DFT results

Calculations on the reaction O-H* + Ga(NMe2)3 → O-Ga(NMe2)2* + HNMe2 (first ligand exchange) on hydroxylated β-Ga2O3 substrate, (010) face, OH site density 5.8 nm^-2 (terminal) and 5.8 nm^-2 (bridging) (1.37 nm² cell) with r²SCAN+rVV10 (remark: the saddle covers only a later part of the step) yield a d(H–N) at the TS (bond formed) of 1.02 Å, a d(Ga–O) at the TS (bond formed) of 2.67 Å, a d(O–H) at the TS (bond cleaved) of 2.16 Å, a d(Ga–N) at the TS (bond cleaved) of 2.07 Å and a lower bound on the size of the imaginary frequency along the reaction coordinate at the TS of 57 cm-1. Calculations on the reaction Si-H* + Mn(iPr-amd)2 → Si-Mn(iPr-amd)* + HiPr-amd (ligand exchange on a hydrogen-ended surface; iPr-amd = N,N'-diisopropylacetamidinato) on Si(100)-2×1 with both atoms of every dimer capped by a single H (1.18 nm² cell) with r²SCAN+rVV10 (remark: crowded by its periodic images) yield a d(H–N) at the TS (bond formed) of 1.55 Å, a d(Mn–Si) at the TS (bond formed) of 2.97 Å, a d(Si–H) at the TS (bond cleaved) of 1.72 Å, a TS bond length of the shorter of the two Mn–N bonds that are cleaved of 2.03 Å, a R(Mn-N) in the transition-state geometry, longer of the two bonds broken of 2.76 Å and a lower bound on the size of the imaginary frequency along the reaction coordinate at the TS of 957 cm-1. With r²SCAN+rVV10, we obtain for the reaction Y-O-H* + Zr(NMe2)4 → Y-O-Zr(NMe2)3* + HNMe2 (next cycle's ligand exchange; following O-H* + YCp3 → O-Y(C5H5)2* + CpH and then O-Y(C5H5)2* + H2O → O-Y(C5H5)(OH)* + CpH and then O-Y(C5H5)(OH)* + H2O → O-Y(OH)2* + CpH; the grafted Y is bonded to three O and one OH of the surface) on low-cristobalite SiO2(101) carrying 4.9 single (Q³) SiOH groups per 100 Å² (1.63 nm² cell) (remark: a surface group had already gained or lost an atom, unlike in the equation; the starting fragment isn't quite the equation's) a TS bond length of the new H-N bond of 1.37 Å, a TS bond length of the new Zr-O bond of 2.11 Å, a TS bond length of the scissile O-H bond of 1.16 Å, a TS bond length of the scissile Zr-N bond of 2.24 Å and a lower limit for the imaginary reaction-coordinate frequency of the activated complex of 971 cm-1. With r²SCAN+rVV10, we obtain for the reaction O-Sn(tBu)(NMe2)2* + H2O → O-Sn(tBu)(NMe2)(OH)* + HNMe2 (co-reactant's ligand exchange; following O-H* + Sn(tBu)(NMe2)3 → O-Sn(tBu)(NMe2)2* + HNMe2; the grafted Sn is bonded to one O of the surface) on OH-covered bixbyite In2O3(111), bridging OH site density 3.4 per nm² (1.78 nm² cell) a d(H–N) at the TS (bond formed) of 1.30 Å, a d(Sn–O) at the TS (bond formed) of 2.42 Å, a d(O–H) at the TS (bond cleaved) of 1.21 Å, a d(In–N) at the TS (bond cleaved) of 3.90 Å, a d(Sn–N) at the TS (bond cleaved) of 2.17 Å and a lower bound on the size of the imaginary frequency along the reaction coordinate at the TS of 867 cm-1.